Calculated properties

| Formula | Space group | Case | Method | Remark | Shortest wavelength at which a waveguide's dispersion is anomalous [nm] |
|---|---|---|---|---|---|
| tetragonal TiCaO₃ | I4/mcm | - | MPB, on r2SCAN with the gap of HSE06 | - | 673 |
| Nb₃Ca₂LiO₁₀ | P2₁/c | - | MPB, on r2SCAN with the gap of HSE06 | - | 625 |
| HgTeO₄ | C2/c | gap: HSE06 | MPB, on r2SCAN with the gap of HSE06 | - | 676 |
| Cd2GeTe4 | I-4 | - | MPB, on r2SCAN+rVV10 with the gap of HSE06 | - | 1105 |
| AlMg₂AgTe₄ | I4̄2m | - | MPB, on r2SCAN with the gap of HSE06 | - | 810 |
| SnPb₃Te₄ | P4/mmm | - | MPB, on r2SCAN+rVV10 with the gap of HSE06 | the shortest wavelength that was tried | 2120 |
| In₅As₃S₃ | Cm | gap: G0W0 | MPB, on r2SCAN+rVV10 with the gap of G₀W₀@r2SCAN | - | 993 |
| rock-salt MgS | Fm3̄m | - | MPB, on r2SCAN with the gap of HSE06 | - | 614 |
| huanzalaite (WMgO₄) | - | - | MPB, on r2SCAN with the gap of HSE06 | - | 606 |
| defect chalcopyrite In₂HgTe₄ | - | - | MPB, on r2SCAN+rVV10 with the gap of HSE06 | - | 1151 |
| Mo₃Sr₂O₈ | P6₃mc | - | r2SCAN+U with the gap of HSE06 | - | 820 |
| Ta₂Ba₃O₈ | R3̄m | - | MPB, on r2SCAN with the gap of HSE06 | - | 589 |
| BaZrB₂O₆ | R3̄c | - | MPB, on r2SCAN with the gap of HSE06 | - | 610 |
| In₂SiS₃ | P1̄ | - | MPB, on r2SCAN+rVV10 with the gap of HSE06 | - | 892 |
| SrGeB₂O₆ | R3̄ | - | MPB, on r2SCAN with the gap of HSE06 | - | 569 |
| Zn₂HgS₃ | Fdd2 | - | MPB, on r2SCAN+rVV10 with the gap of HSE06 | - | 863 |
| BiAuK₂ | Cmcm | gap: G0W0 | MPB, on r2SCAN+rVV10 with the gap of G₀W₀@r2SCAN | - | 915 |
| Bi₂Ba₄O | I4mm | - | MPB, on r2SCAN with the gap of HSE06 | - | 1474 |
| SnO₂ | P3₁21 | - | MPB, on r2SCAN with the gap of HSE06 | - | 864 |
| SrBi2Nb2O9 | I4/mmm | - | MPB, on r2SCAN with the gap of HSE06 | - | 617 |
| In2Si2O7 | C2/m | - | MPB, on r2SCAN with the gap of HSE06 | - | 621 |
| Sn₃TiCa₄Si₄O₂₀ | P1̄ | - | MPB, on r2SCAN with the gap of HSE06 | - | 633 |
| defect chalcopyrite CdIn2Te4 | I-4 | - | MPB, on r2SCAN+rVV10 with the gap of HSE06 | - | 969 |
| TaNaN₂ | Fd3̄m | - | MPB, on r2SCAN+rVV10 with the gap of HSE06 | - | 1533 |